Computed values

ScO2(010) surface (space group C2/m), film thickness 10.1 Å by HSE06 => conduction band minimum below the vacuum level 1.32 eV
alpha-spodumene (LiAlSi2O6), (001) face, film thickness 7.4 Å by r2SCAN => conduction band minimum below the vacuum level 2.65 eV